Compound & Space group & Case & Functional & Remark & Result \\
\hline
Sr3Au2Ge2 & - & (001) slab, about 14 Å thick, orientation given in the ordered crystal's axes, with calcium in place of the outermost strontium & DFT (PBEsol) & - & DOS within ~0.2 eV of EF 0.842 states/eV per atom \\
Ta3WO6 & R3 & Ti substituting for Ta (site 3 of 3), 1 in 12 & hybrid DFT (HSE06) & doubtful: the cell isn't fully relaxed & substitution energy -3.0 eV \\
Nb4W5Mo & P4/mmm & Ta_{Nb} (site 1 of 2), 25% Ta-doped & HSE12 & - & DOS within ~0.4 eV of EF 0.461 states/eV per atom \\
InCrO2 & R-3m & (11-20) surface, 9.0 Å film & hybrid DFT (HSE06) & - & net magnetization 0.8 μB per atom \\